## KAg2PS4 in I-42m, +3% biaxial strain in the (100) plane
DFT (PBE) results
mean electron effective mass: 0.24 electron masses